Computed values

## Cs2Sr4BiSbO10 (C2/m)
HSE results
energy of mixing ΔE_mix (reference states: CsSr2BiO5 and CsSr2SbO5, both in space group Immm): 0.279 meV/atom